DFT results

Task: estimate the ωB97M-V//ωB97X-D3(BJ) result for gaseous TeMe(NCO) (name: (isocyanato)(methyl)tellurium).
Answer: Te 5p character of the excess-electron orbital in the relaxed anion 72 %, N 2p character of the excess-electron orbital in the relaxed anion 12 %, O 2p character of the excess-electron orbital in the relaxed anion 5 % and rms radius of the added electron's orbital at the anion equilibrium geometry 2.1 angstrom

Task: estimate the DFT-r2SCAN result for As substituting for Si at the coincidence interface of C54 TiSi2(001) with bcc Ta(110) (substituting on the most compressed Si site, one solute atom per 1.18 nm², matched at 6:15 surface cells, rotated by 10.7°, Ta strained by 1.6% and 0.2%, with a the shortest axis and c the longest) (remark: not checked against measurements; an idealized interface, with no sites tried inside the Ta).
Answer: solute segregation energy, referenced to a substitutional site in bulk TiSi<sub>2</sub> (negative values favour segregation) 0.32 eV

Task: estimate the ωB97X-D3(BJ) result for gaseous Ga(vinyl)⁺ (doublet, cation of: vinylgallium).
Answer: Hirshfeld charge q(Ga) 0.79 e, Hirshfeld charge of the vinyl ligand 0.21 e, Hirshfeld N<sub>α</sub> − N<sub>β</sub> for the Ga atom 0.56 and Hirshfeld ρ<sub>spin</sub>(vinyl) 0.44

Q: What does DD-RSH-CAM give for Ti on the Zr site in ZrSiO<sub>4</sub> in I4<sub>1</sub>/amd, tetragonal (remark: less sure for a partly filled d or f shell; this method missed its lab check)?
A: The E(0/-) - E<sub>VBM</sub> is 4.06 eV and the E<sub>CBM</sub> - E(0/-) is 3.92 eV.

Q: What does r2SCAN with HSE06 band edges give for Er on the Hf site in ordered Hf<sub>0.5</sub>Zr<sub>0.5</sub>O<sub>2</sub> in P-1, triclinic (atomically ordered alloy) (remark: this method missed its lab check)?
A: The max. stable charge state q is 1 e and the lowest charge state that is stable is -1 e.

Q: What does DFT-r2SCAN give for an O atom (bonded to 2 In and 1 Ga; 3.48 Å from the defect) at an O vacancy (charge 0; the missing O was bonded to 4 In; nearest metals In at 1.9 Å, In at 2.1 Å, In at 2.3 Å, In at 3.0 Å and Ga at 3.2 Å) in non-crystalline In-Ga oxide of metal composition In:Ga = 3:1 (remark: not checked against measurements; a learned potential made the glass; it may ionize in a larger cell; with the core hole its sign may differ)?
A: The initial-state O 1s core-level shift (CLS) from the mean O binding energy in the defect-free film is -0.32 eV and the initial-state O 1s core-level binding energy shift relative to the same atom in the defect-free structure is 0.06 eV.

Task: estimate the transition-state theory on rev-vdW-DF2//r2SCAN+rVV10 result for the reaction O-[C6H15Si]* + Ru(EtCp)2 → O-Ru(EtCp)* + [C6H15Si]EtCp (Ru(EtCp)2 = bis(ethylcyclopentadienyl)ruthenium) at a full inhibitor layer of (tert-butyl)(dimethylamino)dimethylsilane (bound by SiMe2(tBu)(NMe2) + H* → SiC6H15* + C2H7N; 0.7 per nm²) on methylated a-SiO<sub>2</sub> representing SiOCH, with surface densities of 2.8 nm⁻² for Si-CH<sub>3</sub> and 1.4 nm⁻² for OH (at a gas pressure of 10 Pa, in a 1.45 nm² simulation cell) (remark: not checked against measurements; a structure isn't fully relaxed; from a constrained structure, not a true saddle; one patch of a glass that a learned potential made; the final products' energy is unknown; the slab may have a lower form; with estimated vibrations).
Answer: log10(r<sub>net</sub> / s⁻¹) per site at 150 °C, competing reactions neglected -34.0, log10(r<sub>net</sub> / s⁻¹) per site at 250 °C, competing reactions neglected -27.7 and log10(r<sub>net</sub> / s⁻¹) per site at 350 °C, competing reactions neglected -23.5

Q: What does PBE0-D3(BJ)/SMD//B3LYP-D4 give for the attack of HF(aq) that breaks the Si–N bond of Si(NHSiH<sub>3</sub>)(NH<sub>2</sub>)<sub>2</sub>-NHSiH<sub>3</sub> (a cluster representing silicon nitride) (with 3 extra explicit water molecules and 1 M etchant, via an associative route) (remark: this method missed its lab check; in ωB97M-V/SMD it lies below a neighboring minimum, so is no barrier from that side)?
A: The Gibbs free energy change from the isolated reactants to the second transition state (involving 2 H transfers) at 25 °C is 12.0 kJ/mol, the G<sub>rel</sub> of the 3rd TS (H transfer, T = 25 °C, zero at separated reactants) is 16.5 kJ/mol and the ΔG(TS4) vs. separated reactants (Si–N cleavage, 25 °C) is -4.3 kJ/mol.